{"formula": "non-crystalline Ga2O3", "case": "O atom (bonded to 3 Ga at 1.85 to 1.91 Å) (the higher in coupling of 2 such), sample 6, generated by quenching, no defect introduced", "xc": "HSE06 on r²SCAN geometries", "remark": "such values missed their lab check; a learned potential made the glass", "nuclear quadrupole coupling constant C_Q of ¹⁷O [MHz]": 6.80}
{"formula": "amorphous In-Ga oxide (In:Ga = 1:5)", "case": "O atom (bonded to 2 In and 2 Ga at 1.93 to 2.21 Å), defect-free, quenched sample 5", "xc": "HSE06 on r²SCAN geometries", "remark": "such values missed their lab check; a learned potential made the glass; the sign means little, as η is near 1", "nuclear quadrupole coupling constant C_Q of ¹⁷O [MHz]": -1.56}
{"formula": "non-crystalline In-Ga oxide of metal composition In:Ga = 2:1", "case": "O atom (of a hydroxyl; neighbours Ga at 1.99 Å (which has 5 O), Ga at 2.01 Å (6 O), In at 2.31 Å (6 O); H at 1.022 Å; 1.02 Å from the defect) at interstitial H (charge +1; as a hydroxyl; nearest metals Ga at 2.4 Å, Ga at 2.4 Å, Ga at 2.4 Å, In at 2.8 Å and In at 2.9 Å)", "xc": "HSE06 on r²SCAN geometries", "remark": "such values missed their lab check; a learned potential made the glass; the sign means little, as η is near 1", "nuclear quadrupole coupling constant C_Q of ¹⁷O [MHz]": 2.96, "η (EFG)": 0.97}
{"formula": "amorphous InGaZnO_x (In/Ga/Zn molar ratio 2/3/1)", "case": "O atom (of a hydroxyl; neighbours Ga at 1.91 Å (which has 4 O), In at 2.25 Å (5 O), Zn at 2.45 Å (5 O); H at 0.982 Å; 0.98 Å from the defect) at interstitial H (charge +1; as a hydroxyl; nearest metals Ga at 2.5 Å, In at 2.7 Å, In at 2.9 Å, Zn at 3.1 Å and Ga at 3.1 Å)", "xc": "HSE06 on r²SCAN geometries", "remark": "such values missed their lab check; a learned potential made the glass", "nuclear quadrupole coupling constant C_Q of ¹⁷O [MHz]": -5.40, "η (EFG)": 0.79}
{"formula": "non-crystalline InGaZnO4 formed by cooling at 3 kelvin per picosecond", "case": "O atom (bonded to 1 In, 1 Ga and 1 Zn; to 2 In, 1 Ga and 1 Zn without the defect; 2.78 Å from the defect) at an O vacancy holding one H (charge +1; as H on metal; the missing O was bonded to 1 In, 1 Ga and 1 Zn; nearest metals Zn at 1.8 Å, In at 2.0 Å, Ga at 2.5 Å, Ga at 3.3 Å and In at 3.7 Å)", "xc": "r²SCAN", "remark": "such values missed their lab check; a learned potential made the glass", "nuclear quadrupole coupling constant C_Q of ¹⁷O [MHz]": 4.55, "η (EFG)": 0.87}
{"formula": "non-crystalline In-Zn oxide of metal composition In:Zn = 1:1", "case": "O atom (bonded to 3 In and 1 Zn at 2.03 to 2.54 Å), sample 5, generated by quenching, no defect introduced", "xc": "r²SCAN", "remark": "such values missed their lab check; a learned potential made the glass", "nuclear quadrupole coupling constant C_Q of ¹⁷O [MHz]": 2.94, "η (EFG)": 0.54}
{"formula": "amorphous InGaZnO_x (In/Ga/Zn molar ratio 1/4/1)", "case": "O atom (bonded to 2 In and 2 Ga; to 1 In and 2 Ga without the defect; 3.45 Å from the defect) at an O vacancy (charge +2; the missing O was bonded to 1 In and 2 Ga; nearest metals Ga at 2.6 Å, In at 2.6 Å, Ga at 2.8 Å, Ga at 3.0 Å and Ga at 3.2 Å)", "xc": "LAK on r²SCAN geometries", "remark": "such values missed their lab check; a learned potential made the glass", "nuclear quadrupole coupling constant C_Q of ¹⁷O [MHz]": -2.25}
{"formula": "non-crystalline Ga-Zn oxide of metal composition Ga:Zn = 1:1", "case": "O atom (of a hydroxyl; neighbours Zn at 1.99 Å (which has 4 O), Zn at 2.03 Å (4 O), Zn at 2.10 Å (4 O); H at 1.007 Å; 1.01 Å from the defect) at interstitial H (charge -1; as a hydroxyl; nearest metals Zn at 2.4 Å, Zn at 2.4 Å, Zn at 2.5 Å, Zn at 2.6 Å and Ga at 2.7 Å)", "xc": "HSE06 on r²SCAN geometries", "remark": "such values missed their lab check; a learned potential made the glass; metals trap two of the electrons; includes a lasting rearrangement of the glass", "nuclear quadrupole coupling constant C_Q of ¹⁷O [MHz]": -3.27, "η (EFG)": 0.24}
{"formula": "amorphous InGaZnO_x (In/Ga/Zn molar ratio 3/1/1)", "case": "O atom (bonded to 4 In; 2.95 Å from the defect) at an O vacancy with one H 3.4 Å away (charge -1; as H on metal; the missing O was bonded to 2 In, 1 Ga and 1 Zn; the metals nearest to the vacant site are In at 1.9 Å, In at 1.9 Å, In at 2.5 Å, Zn at 2.5 Å and Ga at 3.3 Å)", "xc": "r²SCAN", "remark": "such values missed their lab check; a learned potential made the glass; metals trap two of the electrons, and in HSE06 such forms are almost never as stable as charge +1", "nuclear quadrupole coupling constant C_Q of ¹⁷O [MHz]": 1.54, "η (EFG)": 0.54}
{"formula": "non-crystalline Ga-Zn oxide of metal composition Ga:Zn = 1:5", "case": "O atom (bonded to 1 Ga and 3 Zn; 3.21 Å from the defect) at an O vacancy (charge +2; the missing O was bonded to 4 Zn; nearest metals Zn at 2.0 Å, Zn at 2.2 Å, Zn at 2.6 Å, Zn at 2.9 Å and Zn at 3.3 Å)", "xc": "r²SCAN", "remark": "such values missed their lab check; a learned potential made the glass", "nuclear quadrupole coupling constant C_Q of ¹⁷O [MHz]": -3.89, "η (EFG)": 0.75}
{"formula": "non-crystalline Ga-Zn oxide of metal composition Ga:Zn = 2:1", "case": "O atom (bonded to 2 Ga and 1 Zn; 2.94 Å from the defect) at an O vacancy (charge 0; the missing O was bonded to 2 Ga and 1 Zn; nearest metals Ga at 1.4 Å, Ga at 1.5 Å, Zn at 2.1 Å, Zn at 3.1 Å and Ga at 3.1 Å)", "xc": "r²SCAN", "remark": "such values missed their lab check; a learned potential made the glass", "nuclear quadrupole coupling constant C_Q of ¹⁷O [MHz]": 4.34, "η (EFG)": 0.59}
{"formula": "amorphous InGaZnO_x (In/Ga/Zn molar ratio 4/1/1)", "case": "O atom (bonded to 4 In; 3.34 Å from the defect) at interstitial H (charge -1; as H on metal; nearest metals Zn at 1.7 Å, In at 1.8 Å, Ga at 2.8 Å, In at 3.3 Å and In at 3.4 Å)", "xc": "r²SCAN", "remark": "such values missed their lab check; a learned potential made the glass; usually not the lowest form at this charge", "nuclear quadrupole coupling constant C_Q of ¹⁷O [MHz]": -3.39, "η (EFG)": 0.55}
{"formula": "amorphous InGaZnO_x (In/Ga/Zn molar ratio 1/2/1)", "case": "O atom (bonded to 1 In and 2 Ga; 3.14 Å from the defect) at interstitial H (charge +1; as a hydroxyl; nearest metals Ga at 2.4 Å, Zn at 2.6 Å, Ga at 2.7 Å, Ga at 3.3 Å and In at 3.4 Å)", "xc": "HSE06 on r²SCAN geometries", "remark": "such values missed their lab check; a learned potential made the glass; the sign means little, as η is near 1", "nuclear quadrupole coupling constant C_Q of ¹⁷O [MHz]": -3.90}
{"formula": "non-crystalline In-Zn oxide of metal composition In:Zn = 1:5", "case": "O atom (bonded to 2 In and 1 Zn at 1.86 to 2.17 Å), sample 6, generated by quenching, no defect introduced", "xc": "r²SCAN", "remark": "such values missed their lab check; a learned potential made the glass", "nuclear quadrupole coupling constant C_Q of ¹⁷O [MHz]": 4.84, "η (EFG)": 0.40}
{"formula": "amorphous In-Ga-Zn oxide (In:Ga:Zn = 3:2:1)", "case": "O atom (bonded to 3 In and 1 Ga at 1.94 to 2.31 Å), defect-free, quenched sample 4", "xc": "r²SCAN", "remark": "such values missed their lab check; a learned potential made the glass; the sign means little, as η is near 1", "nuclear quadrupole coupling constant C_Q of ¹⁷O [MHz]": 1.51, "η (EFG)": 0.95}
{"formula": "non-crystalline Ga-Zn oxide of metal composition Ga:Zn = 5:1", "case": "O atom (bonded to 3 Ga at 1.86 to 1.90 Å) (the 3rd highest in coupling of 3 such), sample 7, generated by quenching, no defect introduced", "xc": "HSE06 on r²SCAN geometries", "remark": "such values missed their lab check; a learned potential made the glass", "nuclear quadrupole coupling constant C_Q of ¹⁷O [MHz]": 5.83}
{"formula": "amorphous In-Ga-Zn oxide (In:Ga:Zn = 1:3:6)", "case": "O atom (bonded to 1 Ga and 2 Zn; 4.00 Å from the defect) at interstitial H (charge +1; as a hydroxyl; nearest metals Zn at 2.4 Å, Zn at 2.4 Å, Zn at 2.5 Å, Ga at 2.6 Å and Zn at 2.6 Å)", "xc": "HSE06 on r²SCAN geometries", "remark": "such values missed their lab check; a learned potential made the glass", "nuclear quadrupole coupling constant C_Q of ¹⁷O [MHz]": 3.41}
{"formula": "amorphous InGaZnO_x (In/Ga/Zn molar ratio 2/1/3)", "case": "O atom (bonded to 1 In, 1 Ga and 1 Zn; 3.24 Å from the defect) at an O vacancy (charge 0; the missing O was bonded to 1 Ga and 3 Zn; nearest metals Ga at 1.6 Å, Zn at 1.7 Å, Zn at 1.9 Å, Zn at 2.4 Å and Zn at 3.4 Å)", "xc": "r²SCAN", "remark": "such values missed their lab check; a learned potential made the glass", "nuclear quadrupole coupling constant C_Q of ¹⁷O [MHz]": 5.71, "η (EFG)": 0.21}
{"formula": "amorphous InGaZnO_x (In/Ga/Zn molar ratio 1/1/4)", "case": "O atom (bonded to 2 Ga and 1 Zn; 3.13 Å from the defect) at interstitial H (charge -1; as a hydroxyl; nearest metals Zn at 2.4 Å, Ga at 2.6 Å, Zn at 2.6 Å, Ga at 2.7 Å and Zn at 2.8 Å)", "xc": "LAK on r²SCAN geometries", "remark": "such values missed their lab check; a learned potential made the glass; the structure isn't a minimum in HSE06; it may ionize in a larger cell; metals trap two of the electrons, and in HSE06 such forms are almost never as stable as charge +1; includes a lasting rearrangement of the glass", "nuclear quadrupole coupling constant C_Q of ¹⁷O [MHz]": 5.58}
{"formula": "non-crystalline In2O3", "case": "O atom (bonded to 4 In at 2.11 to 2.24 Å), sample 5, generated by quenching, no defect introduced", "xc": "r²SCAN", "remark": "such values missed their lab check; a learned potential made the glass", "nuclear quadrupole coupling constant C_Q of ¹⁷O [MHz]": -2.10, "η (EFG)": 0.37}
{"formula": "non-crystalline In-Ga oxide of metal composition In:Ga = 1:2", "case": "O atom (bonded to 1 In and 3 Ga; 3.93 Å from the defect) at an O vacancy with one H 3.6 Å away (charge -1; as H on metal; the missing O was bonded to 1 In and 2 Ga; the metals nearest to the vacant site are In at 1.5 Å, Ga at 1.7 Å, In at 2.5 Å, Ga at 3.0 Å and Ga at 3.3 Å)", "xc": "r²SCAN", "remark": "such values missed their lab check; a learned potential made the glass; metals trap two of the electrons, and in HSE06 such forms are almost never as stable as charge +1", "nuclear quadrupole coupling constant C_Q of ¹⁷O [MHz]": 2.78, "η (EFG)": 0.05}
{"formula": "non-crystalline In-Zn oxide of metal composition In:Zn = 1:3", "case": "O atom (bonded to 1 In and 3 Zn; 3.17 Å from the defect) at an O vacancy (charge +2; the missing O was bonded to 2 In and 2 Zn; nearest metals In at 2.4 Å, In at 2.5 Å, Zn at 2.5 Å, Zn at 2.9 Å and Zn at 2.9 Å)", "xc": "LAK on r²SCAN geometries", "remark": "such values missed their lab check; a learned potential made the glass", "nuclear quadrupole coupling constant C_Q of ¹⁷O [MHz]": 2.46}
{"formula": "amorphous InGaZnO_x (In/Ga/Zn molar ratio 10/1/1)", "case": "O atom (bonded to 3 In and 1 Zn; 3.85 Å from the defect) at an O vacancy with one H 3.1 Å away (charge -1; as H on metal; the missing O was bonded to 4 In; the metals nearest to the vacant site are In at 1.7 Å, In at 1.9 Å, In at 2.2 Å, In at 3.1 Å and In at 3.7 Å)", "xc": "r²SCAN", "remark": "such values missed their lab check; a learned potential made the glass; it may ionize in a larger cell; metals trap two of the electrons, and in HSE06 such forms are almost never as stable as charge +1", "nuclear quadrupole coupling constant C_Q of ¹⁷O [MHz]": -2.87, "η (EFG)": 0.06}
{"formula": "non-crystalline In-Zn oxide of metal composition In:Zn = 5:1", "case": "O atom (bonded to 1 In and 2 Zn at 1.87 to 2.03 Å), sample 6, generated by quenching, no defect introduced", "xc": "HSE06 on r²SCAN geometries", "remark": "such values missed their lab check; a learned potential made the glass", "nuclear quadrupole coupling constant C_Q of ¹⁷O [MHz]": 4.30}